Compound & Symmetry & System & Method & Result \\
\hline
ZrNbS$_{4}$ & P2/m & - & r2SCAN+D3(BJ) & V/N 20.8 Å3/atom \\
AuSnSb & P213 & +1% biaxial strain in the (001) plane & MS1 & electronic DOS in a window of about ±0.4 eV centered on the Fermi energy 0.411 states/eV per atom \\